Computed values

monoclinic zirconium dioxide (P21/c), selenium on the oxygen site, on O bonded to 3 Zr at 2.09 Å on average, magnetization 0 μB per cell at charge +2 and 1 μB per cell at charge +1, not the lowest-energy form at charge +2
functional: r²SCAN
remark: it has rearranged away from the named sites; one charge is never the lowest (negative U); such values missed their lab check
E_rel (q = +2, from the q = +1 geometry): 1.70 eV
S (q = +2, from the q = +1 geometry): 49
effective phonon frequency ħΩ for charge state +2 in the +2/+1 configuration coordinate diagram: 31 meV
E_rel (q = +1, from the q = +2 geometry): 1.90 eV
S (q = +1, from the q = +2 geometry): 81
effective phonon frequency ħΩ for charge state +1 in the +2/+1 configuration coordinate diagram: 21 meV

β-silicon nitride, complex formed by a silicon-on-nitrogen antisite defect and the hydrogen interstitial, on N bonded to 3 Si at 1.73 Å on average, magnetization 0 μB per cell at charge +2 and 1 μB per cell at charge +1, not the lowest-energy form at charge +1
functional: r²SCAN
remark: one charge is never the lowest (negative U); the pair isn't bound at some charges; such values missed their lab check
E_rel (q = +2, from the q = +1 geometry): 1.45 eV
S (q = +2, from the q = +1 geometry): 21
effective phonon frequency ħΩ for charge state +2 in the +2/+1 configuration coordinate diagram: 65 meV
E_rel (q = +1, from the q = +2 geometry): 1.05 eV
S (q = +1, from the q = +2 geometry): 24
effective phonon frequency ħΩ for charge state +1 in the +2/+1 configuration coordinate diagram: 38 meV

HfZrO4 (P21), interstitial N, an ordered alloy
functional: r²SCAN with HSE06 band edges
remark: a lower state may be missing
lattice relaxation energy for electron capture by the 0 charge state: 1.53 eV

alpha-quartz silica, complex formed by phosphorus on the silicon site and phosphorus on the silicon site, net magnetization 1 μB (q = -1), 0 μB (q = -2), metastable geometry for q = -2
functional: DD-r²SCAN
remark: one charge is never the lowest (negative U); it has rearranged away from the named sites; such values missed their lab check
E_rel (q = -1, from the q = -2 geometry): 2.46 eV
E_rel (q = -2, from the q = -1 geometry): 2.89 eV